First-principles data

fluorite-type barium chloride ([001] axis strained uniaxially by +1%) was studied in GLLB-SC (remark: doubtful), where its effective mass of electrons equals 0.90 m_0.

NiZnO2 in P1 was studied in CHGNet 0.3.0 (machine-learned potential) (remark: doubtful: it relaxed to a cell whose proportions differ from the given one's by over 8%), where its average volume per atom equals 11.6 Å³/atom.

Within revTPSS, orthorhombic FeCoPtNi in Pmmm, #47 is found to have a calculated band gap of 0.00 eV.

Within PBE, tetragonal MnFe in P4/mmm, #123 ([001] axis strained uniaxially by +1.6%) (remark: doubtful) is found to have an average volume per atom of 10.6 Å³/atom.

Within PBEsol, trigonal C5Si3 in P3m1, #156 is found to have a formation energy from the elements of 0.49 eV atom⁻¹.

Within PBEsol, SrMnCoAs2 in I-4m2 (+0.8% biaxial strain in the (001) plane) is found to have a density of states within about 0.2 eV of the Fermi energy of 0.594 states/eV per atom and a ⟨σ_∥⟩ (tension positive) of 0.013 GPa.

orthorhombic ordered Al0.5Ga0.5BN2 in Amm2, #38 ([001] axis strained uniaxially by +1%) was studied in PBEsol, where its hole effective mass m_h* harmonically averaged over directions equals 0.621 m_0, its strain energy equals 1.020 meV/atom and its applied uniaxial stress (σ > 0 for tension) equals 4.158 GPa.

Within PBEsol, orthorhombic Sb2WO6 in Aea2, #41 (biaxially strained by +1.5% in the (010) plane) (remark: doubtful) is found to have an effective mass of electrons of 1.74 m_0.